ScZr₄P₅ (I4/mmm) by r²SCAN -> rigidity modulus 80.9 GPa, Young's modulus 202 GPa, Poisson's ratio ν 0.25, mass density 5.06 g/cm^3, bulk modulus −V(∂P/∂V) 134 GPa, elastic anisotropy index Aᵁ 1.1
ordered Ba₀.₂₅Sr₀.₇₅ (Pmmm) by r²SCAN -> rigidity modulus 5.2 GPa, Young's modulus 13.4 GPa, Poisson's ratio ν 0.29, mass density 2.81 g/cm^3, bulk modulus −V(∂P/∂V) 10.9 GPa, elastic anisotropy index Aᵁ 6.5